DFT results

With r2SCAN with HSE06 band edges, we obtain for a strontium-site vacancy (V_Sr) in SrZr(PO4)2 (P-1, No. 2) a transition level above valence band (-1/-2) of 2.19 eV and a transition level below conduction band (-1/-2) of 3.91 eV.

With r2SCAN, we obtain for a neutral nickel-site vacancy (V_Ni) in LaNi2In (Pmma, No. 51) (2e site (0.25, 0, 0.89), under Ni-rich conditions) a formation energy of 0.5 eV.

With r2SCAN+rVV10 with HSE06 band edges, we obtain for a selenium-site vacancy (V_Se) in Li2In2SiSe6 (Cc, No. 9) (4a (0.2, 0.26, 0.06)) (remark: further charges may be stable) a transition level above valence band (+2/0) of 0.80 eV and a transition level below conduction band (+2/0) of 1.65 eV.

With RPA+ on r2SCAN's orbitals, we obtain for phosphorus interstitial migration in magnesium monoxide (MgO) (rock-salt, triply positive) (remark: this method missed its lab check) a migration barrier (in all three dimensions) of 1.97 eV.

With HSE06, we obtain for tin interstitial migration in indium gallium zinc oxide (InGaZnO4) (P2/m, No. 10) (ordered crystalline, doubly positive) (remark: r2SCAN's barrier changed by -0.48 eV from the smaller supercell to the larger, so it may not be converged in the cell's size; In r2SCAN a form with the displaced host atom further from the guest, or the host further rearranged, lies up to 0.3 eV below the lowest compact form) a migration barrier (along [0 1 0]) of 1.53 eV.

Calculations on N on S's site in 10H-ZnS (P63mc) (site 2b at 1/3 2/3 0.88) with HSE06 (remark: further charges may be stable) yield a transition level above valence band (+1/-1) of 0.25 eV and a transition level below conduction band (+1/-1) of 3.13 eV.

Calculations on one bismuth and one selenium atom with their lattice sites swapped in Bi8Se3 (R-3m, No. 166) (charge: 0) with r2SCAN+rVV10 yield an energy to exchange two nearby atoms of 0.35 eV.

Calculations on interstitial N in Mg3N2 (Ia-3) with r2SCAN with HSE06 band edges yield a zero phonon line (hole capture at charge 0) of 1.83 eV, a relaxation energy (hole capture at charge 0) of 0.76 eV, a mean phonon energy (hole capture at charge 0) of 86 meV, a lower bound on the Huang Rhys factor (hole capture at charge 0) of 8.8, a classical barrier to nonradiative capture (hole capture at charge 0) of 0.37 eV and an emission peak if radiative (hole capture at charge 0) of 1.07 eV.